Cs2FeO3 (space group Cmcm) by r2SCAN+U → calculated smallest direct gap 0.59 eV
NaCa2AuO4 (space group P4/m) by DFT-r2SCAN → calculated smallest direct gap 2.25 eV
SrGeTeO6 (space group P312) by DFT-HSE06 → calculated smallest direct gap 5.43 eV, ρ_calc 5.26 g/cm3, energy relative to competing phases -64 meV per atom
BeP2O6 (space group P6/mcc) by DFT-HSE06 → calculated smallest direct gap 7.69 eV